Calculated properties

kalininite (ZnCr₂S₄) was studied in DFT-r2SCAN, where its m(Cr) equals 2.77 μB and its m(S) equals -0.06 μB.
CaMg30VO32 (space group P4/mmm) was studied in r2SCAN+U, where its m(V) equals 2.22 μB.
Ag₂CrO₂ (space group P3̄m1, no. 164) was studied in DFT-r2SCAN, where its m(Cr) equals 2.30 μB.
NaEuCu₂F₈ (space group I422, no. 97) was studied in DFT-r2SCAN, where its m(Eu) equals 5.95 μB, its m(Cu) equals 0.75 μB and its m(F) equals 0.05 μB.